* pristine Cu(111), ordered monolayer of the phosphonic acid C18H39O3P (R-PO(OH)2 → RPO3* + H2, R = octadecyl), 1-molecule cell, 4.55 molecules/nm²: rev-vdW-DF2 (remark: this kind of calculation missed its lab check; such tilts were far too large) polar angle of the tail axis measured from the substrate normal 39 °